Computed values

crystal	space group	method	result	experiment
YIn4N5	R-3m	r²SCAN	density ρ 7.89 g/cm³; formation energy ΔE_cp relative to the most competing phases 141 meV/atom; atomization energy per atom 4.10 eV/atom	-
FePd2Au	P4/mmm	r²SCAN	density ρ 12.85 g/cm³; formation energy ΔE_cp relative to the most competing phases 23 meV/atom; atomization energy per atom 4.21 eV/atom; electronic density of states at the Fermi level N(E_F) 0.32 per eV per atom	-
Ga2TiO2	Pmma	r²SCAN	density ρ 5.33 g/cm³; formation energy ΔE_cp relative to the most competing phases 390 meV/atom; atomization energy per atom 4.81 eV/atom; electronic density of states at the Fermi level N(E_F) 0.25 per eV per atom	-
SnSi3	C2	r²SCAN	density ρ 3.50 g/cm³; formation energy ΔE_cp relative to the most competing phases 54 meV/atom; atomization energy per atom 4.26 eV/atom; electronic density of states at the Fermi level N(E_F) 0.05 per eV per atom	-
VS3	P21/m	r²SCAN+rVV10	density ρ 3.43 g/cm³; atomization energy per atom 4.33 eV/atom	-
Be2SiO2NF	P21/m	r²SCAN	density ρ 2.93 g/cm³; atomization energy per atom 5.96 eV/atom	-
Nb7Ge	C2/m	r²SCAN	density ρ 8.51 g/cm³; formation energy ΔE_cp relative to the most competing phases 87 meV/atom; atomization energy per atom 6.22 eV/atom; electronic density of states at the Fermi level N(E_F) 0.90 per eV per atom	-
SrTe	Cmcm	r²SCAN+rVV10	density ρ 5.03 g/cm³; formation energy ΔE_cp relative to the most competing phases 153 meV/atom; atomization energy per atom 4.11 eV/atom	SrTe (Fm-3m): cohesive energy 165 kcal/mol; SrTe (rock-salt, Fm-3m): density 4.83 g/cm³